Pb4Sn2SeSTe4 [Cm] by DFT-HSE06 (remark: doubtful: it includes the strain energy of another functional's geometry) → mixing enthalpy with respect to Cm Pb2SnSeTe2 and Cm Pb2SnSTe2 0.613 meV/atom